We ran PBEsol ΔSCF on r2SCAN+rVV10 geometries on an O atom (in Cl3H2HfO2Y; bonded to Hf and Y) of the adsorbed product of the step Y-O-H* + HfCl4 → Y-O-HfCl3* + HCl (earlier: YCp3 binds at O-H and loses Cp as CpH, then H2O replaces the grafted group's Cp with OH, releasing CpH (twice)) on α-cristobalite SiO$_{2}$(101) surface with 4.9 single silanol groups per nm² (adsorbed at an areal density of 0.61/nm²) (remark: its lab check passed, but had no case like this; one OH had gained or lost an atom beforehand, which the equation doesn't show; the product may have lower forms) and found that its O 1s core-level binding energy (CLBE, from the surface's pre-adsorption vacuum level, aligned to one measured peak) is 536.27 eV and its O 1s BE shift from the substrate signal is -1.68 eV.